D019 Ni$_3$Al was studied in DFT (r2SCAN), where its size of the Al NMR quadrupolar coupling C$_Q$ equals 1.05 MHz and its highest nuclear quadrupole resonance frequency of aluminum equals 0.307 MHz.